{"formula": "Zn2AsI", "sg": "P3m1", "xc": "MACE-MPA-0+D3(BJ) (machine-learned potential)", "wavenumber of the lowest-lying optical phonon at the Brillouin zone centre (negative if imaginary) [1/cm]": 17.50}
{"formula": "S1 Se1 W1", "sg": "P3̄m1, #164", "xc": "PBE+D3(BJ)", "length of lattice vector a [Å]": 3.216, "cell length c [Å]": 12.47, "crystal density [g/cc]": 8.768, "mean NN distance [Å]": 2.452, "shortest S–neighbor distance in the first coordination shell [Å]": 2.413, "maximum first-shell S–neighbour separation r_max [Å]": 2.413}